Task: estimate the HSE06 (partly with r2SCAN force constants) + T-matrix result for interstitial Mg in rutile GeO2 in P42/mnm (charge +2) (remark: not checked against measurements; the defect's scattering is probably a little low; a charged defect's resonance can depend on the cell's size).
Answer: lowest resonant phonon-scattering frequency, sharp or broad, from the scattering phase shifts 3.7 THz

Q: What does rev-vdW-DF2 give for the reaction Ru(dmpd)2* → Ru(dmpd)* + dmpd* on Ru(0001) precovered with 7.5 O per nm² (1.59 nm² cell, dmpd: 2,4-dimethylpentadienyl) (remark: the barrier may be far too high, as the path may not begin at the reactant's lowest pose; DFT didn't follow the whole path; the saddle is mainly another motion than the bond's breaking)?
A: The transition-state Ru–C bond length for the bond being broken is 2.23 angstrom, the rigid-slab imaginary frequency at the first-order saddle point, given as a positive number is 98 1/cm, the net QTAIM charge on the adsorbate in the transition state is 0.45 e and the change in forward activation energy on including zero-point energy is -0.19 eV.